When awaruite (Ni3Fe) (-2% uniaxial deformation along [110]) is calculated with r²SCAN, the lowest optical phonon at the zone centre (negative if imaginary) is 213.3 cm⁻¹. When Hf2S (space group P-3m1) is calculated with optB88-vdW, the volume is 19 Å³ per atom.